We ran transition-state theory on rev-vdW-DF2//r²SCAN+rVV10 on the etch step (*NH)2(*O)SiF + HF(g) + NH3(g) → (*NH)(*O)SiF2···*NH2 + NH3(g) (HF adding across the Si-N back bond, with NH3 as the proton's relay; NH in place of two of the site's O neighbours) on α-cristobalite SiO2(101) with 4.9 Q3 silanols per nm² (1.63 nm² cell) (remark: r2SCAN+rVV10 missed its lab check on barriers; a higher saddle may lie on the way; the products lie above the transition state; the saddle covers only a later part of the step) and found that its log10 of the first-order rate constant in s⁻¹ for reaction of the adsorbed reactant at 25 °C is 2.0, its log10 of the first-order rate constant in s⁻¹ for reaction of the adsorbed reactant at 250 °C is 6.6 and its log10 of the first-order rate constant in s⁻¹ for reaction of the adsorbed reactant at 600 °C is 9.1.